Simulation summary

Within scalar-relativistic PBE0, the isolated neutral As–As diatomic system (lowest state found, E(AB) − E(A) − E(B)) (remark: not checked against measurements) is found to have a V(r = 0.25 Å) of 11014.9 eV, a V(r = 0.3 Å) of 7176.3 eV, a V(r = 0.35 Å) of 4755.5 eV, a V(r = 0.4 Å) of 3306.2 eV, a V(r = 0.45 Å) of 2372.9 eV and a V(r = 0.5 Å) of 1724.7 eV. Within r2SCAN+rVV10, layered hexagonal (held flat) GaN with Sr on 8.33% of the cation sites and Sn on 8.33% of the cation sites (stress-free, one quasi-random Ga40Sr4Sn4N48 cell) is found to have a N effective coordination number of 3.4 and an average bond length of N of 1.979 Å. The reaction Al(C2H5)3* → Al vacancy + Al(C2H5)3(g) at a top Al atom (originally bonded to 3 F and 3 O) on F-terminated α-Al$_{2}$O$_{3}$(0001) (10.2 F/nm²) (after surface restructuring, in a cell of 1.37 nm²) was studied in HSE06-D3(BJ)//r2SCAN+rVV10 (remark: not checked against measurements; a state may be metastable; the starting site has a lower form; the surface has many rebuilt forms, and lower ones may exist), where its desorption energy (E$_{des}$) of the etch product equals 3.54 eV. Within PBEsol, N atoms randomly occupying interstitial sites in nickel disilicide (Fm$\bar{3}$m) (c = 12.1/100 per lattice site) (remark: not fully relaxed) is found to have an RMS atomic displacement from lattice sites of 0.32 Å, a largest principal strain against the perfect crystal at equal volume (in any cell, uncertain by up to 2 points) of 2.6 %, an average number of Si neighbors per interstitial atom of 2.3 and an average number of Ni neighbors per interstitial atom of 1.1. the gas-phase dissociation Rh(EtCp)(C2H4)⁻ → Rh(C2H4)⁻ + EtCp was studied in ωB97M-V//ωB97X-D3(BJ) (remark: not checked against measurements; spin-contaminated), where its dissociation energy at 0 K equals 3.86 eV. Si substituting for Cu at the metastable form of the coincidence interface of Al-terminated θ-CuAl2(001) with Ta-terminated WC-type TaN(0001) (Cu-site substitutional solute 3.7 Å off the interface plane, 1 solute per 1.08 nm², 3:15 surface-cell ratio, 15° in-plane rotation, TaN under 0.1% and -3.7% strain) was studied in r2SCAN (remark: not checked against measurements; an idealized interface, with no sites tried inside the TaN; the clean interface may be only metastable; the solute relaxes over 1 Å off that site), where its impurity segregation energy with respect to a substitutional lattice site in bulk CuAl$_{2}$ (negative if bound) equals -0.02 eV. Within HSE06 on r2SCAN+rVV10 geometries, polar orthorhombic (Pca21) HfO$_{2}$ with Mn on 6.25% of the cation sites and compensating vacancies on 3.12% of the O sites (stress-free, one SQS (Hf$_{30}$Mn$_{2}$O$_{62}$), homogeneous switching, polar layers become spacers and spacers become polar) (remark: not checked against measurements) is found to have a polarisation switching barrier of 67.3 meV per formula unit. a SrTiO$_{3}$-based perovskite alloy with 1 La on the Sr sublattice and 1 Al on the Ti sublattice per 4 formula units (lowest-energy configuration found, (110) film under 0% biaxial strain, space group P1, pseudocubic axes with a ≤ b) was studied in PBEsol (remark: the same calculation in r2SCAN+rVV10 missed its lab check; for one orientation of the dopants; the cell is polar, so this may be a frozen ferroelectric's response; r2SCAN+rVV10 missed a lab check of how strain shifts anatase's soft mode; omits the quantum motion that keeps real SrTiO3 non-polar), where its frequency of the a-polarised soft phonon equals 90 cm^-1, its soft TO mode frequency for E ∥ b equals 96 cm^-1, its c-axis soft-mode frequency equals 146 cm^-1, its Δε$_{soft}$/ε$_{ion}$ along a equals 0.25, its relative contribution of the soft mode to the lattice dielectric constant along b equals 0.62 and its relative contribution of the soft mode to the lattice dielectric constant along c equals 0.14.